DFT results

compound & case & method & migration barrier Em [eV] \\
\hline
orthorhombic Mo2NiB2 & boron vacancy diffusion, path: the easiest & r2SCAN on a learned potential's paths & 2.31 \\